We ran r2SCAN+rVV10 shifted to the HSE06 gap on Cs4RbK3Br8 [R-3m] and found that its index of refraction at 589 nm for light polarized perpendicular to the c-axis is 1.64 and its RI at 589 nm (along c) is 1.65.
We ran r2SCAN meta-GGA on Sn4Pd2La3 [C2/m, #12] and found that its DOS at E_F is 0.52 per eV per atom.
We ran r2SCAN meta-GGA on Co5WTi4 [P4/mmm, #123] and found that its absolute value of the spin moment μ_S at the W site (SOC included) is 0.35 Bohr magnetons and its total m_s (with SOC) is 6.16 μB per formula unit.
We ran r2SCAN meta-GGA on SnAgNd [P6_3mc, #186] and found that its ε_2^inter(0.5 eV) is 2.3, its ε_2^inter(0.75 eV) is 13, its ε_2^inter(1 eV) is 18, its ε_2^inter(1.25 eV) is 17, its ε_2^inter(1.5 eV) is 18 and its ε_2^inter(2 eV) is 26.
When Ti2K6O7 [P2_1/c, #14] is calculated with r2SCAN meta-GGA, the electron effective mass at 24° from the normal to the bc plane is 0.58 m₀, the m_e* along b is 0.59 m₀ and the electron effective mass at 4° from [10−1] is 0.67 m₀.
We ran r2SCAN meta-GGA on ZnZr4 [I4/m, #87] and found that its DOS at E_F is 0.92 per eV per atom.
When BeRbCl3 [C2/m, #12] is calculated with r2SCAN+rVV10, the formation energy relative to the convex hull is 0.0 meV per atom, the crystal binding energy relative to isolated atoms is 3.75 eV atom⁻¹ and the density is 2.67 g/cm^3.
We ran r2SCAN+U+rVV10 on CrOCl [Pmmn] and found that its mean Bader basin volume V_Bader of Cr is 8.2 Å^3, its mean Bader basin volume V_Bader of O is 11.8 Å^3 and its mean Bader basin volume V_Bader of Cl is 27.4 Å^3.
When GaZnZr [Pnma, #62] is calculated with r2SCAN meta-GGA, the Ga 4p electron count per atom (filled states) is 2.9 and the band center ε_4p − E_F of occupied Ga states is -2.87 eV.
When Sc4GeN2S [P-6m2, #187] is calculated with r2SCAN meta-GGA, the mean Bader charge on scandium atoms is 1.68 e, the mean Bader charge on germanium atoms is -1.29 e, the mean Bader charge on nitrogen atoms is -2.00 e and the mean Bader charge on sulfur atoms is -1.42 e.
We ran r2SCAN+U on TiAlO3 [P1, #1] and found that its AFM ordering temperature (T_N) is 25 K, its magnetic transition temperature (MFA) is 131 K, its asymptotic Curie temperature is 123 K, its energy width of the spin-wave spectrum is 145 meV, its max. magnon speed is 3.9 km s⁻¹ and its lowest magnon velocity is 0.53 km s⁻¹.
We ran r2SCAN meta-GGA on GaZn5Y6 [Cmmm, #65] and found that its K_0 is 67 GPa.